Computed values

Calculations on the gas-phase reaction [BH2(NMe2)]2 → 2 BH2(NMe2) with a collision-limit estimate on r²SCAN-D4//PBE0-D3(BJ) (remark: not checked against measurements) yield a log10(k∞,max/s⁻¹) at 200 °C of 11.6 and a log10(k∞,max/s⁻¹) at 300 °C of 13.1. Calculations on gaseous P(OEt)3 (name: triethoxyphosphine) with ωB97M-V without VV10//ωB97X-D3(BJ) (remark: not checked against measurements) yield an average static electronic dipole polarizability of 17.1 Å3.